the MoPt2-type VNi2(0 0 1) surface (11.3 Å film) was studied in r2SCAN, where its average DOS within approximately ±0.2 eV of the Fermi level equals 1.162 states/eV per atom.

Pd4Se [P-42_1c] was studied in r2SCAN, where its average DOS within approximately ±0.2 eV of the Fermi level equals 0.443 states/eV per atom.

heazlewoodite (Ni3S2) was studied in PBEsol, where its average DOS within approximately ±0.2 eV of the Fermi level equals 0.384 states/eV per atom.

zinc-blende InBi was studied in optB88-vdW (remark: doubtful), where its average DOS within approximately ±0.2 eV of the Fermi level equals 0.086 states/eV per atom.

Within PW91, the rock-salt InSe(1 1 0) surface (6.3 Å film) (remark: doubtful) is found to have an average DOS within approximately ±0.2 eV of the Fermi level of 0.379 states/eV per atom.

the Sn4As3(10-11) surface [R-3m] (10.6 Å film) was studied in PBE, where its average DOS within approximately ±0.2 eV of the Fermi level equals 0.385 states/eV per atom.

the TiGeSi(0 0 1) surface [P2/c] (6.1 Å film) was studied in PBE, where its average DOS within approximately ±0.2 eV of the Fermi level equals 0.711 states/eV per atom.

RuO2 [I4_1/amd] was studied in PBEsol, where its average DOS within approximately ±0.2 eV of the Fermi level equals 0.682 states/eV per atom.